Pd2AgSb (Fm-3m), (110) surface, 6.8 Å film / mBEEF (remark: doubtful: it includes the strain energy of another functional's geometry) / surface energy γ 0.8 J/m2
SrNiGe<sub>2</sub>(11-20) (R-3m), t<sub>film</sub> = 8.0 Å / BEEF-vdW / work function 3.7 eV
Ag<sub>2</sub>CuAsS<sub>4</sub> (I-4), Hg<sub>Ag</sub> center (site 1 of 2), site fraction 1/8 / PBEsol / substitution energy E<sub>sub</sub> 0.4 eV
W<sub>3</sub>Se<sub>5</sub>Te (Cm) / r2SCAN+D3(BJ) / hole effective mass (harmonic mean over directions) 0.894 mₑ
TiTa<sub>2</sub>NbC<sub>4</sub>(110) (P4mm), t<sub>film</sub> = 6.6 Å / PBEsol (remark: doubtful) / work function 3.5 eV
Ca<sub>2</sub>Pt<sub>3</sub>AgGe<sub>4</sub> (P-4m2), V<sub>Pt</sub><sup>0</sup> center (5-fold site), calculated in a cell of 30 atoms / HSE06 / density of electronic states g(E) within roughly 0.4 eV on either side of the Fermi level 0.364 states/eV per atom
SrLaNiO<sub>4</sub> (Cmcm), Ti<sub>La</sub> center, site fraction 1/4 / BLYP (remark: doubtful: it includes the strain energy of another functional's geometry) / substitution energy E<sub>sub</sub> 0.7 eV
Mo2CSi (P-6m2) / LDA (remark: doubtful: it includes the strain energy of another functional's geometry) / formation energy per atom -0.2 eV atom⁻¹